* B22P3Se4 (P-3m1, trigonal): r²SCAN magnetic moment per atom 0.00 μB/atom
* WFeGe (F-43m): r²SCAN magnetic moment per atom 0.00 μB/atom
* Zn8(NH2)8ClF7 (P1): r²SCAN magnetic moment per atom 0.00 μB/atom
* Y2NiBeSi2 (Pmm2, orthorhombic): r²SCAN magnetic moment per atom 0.00 μB/atom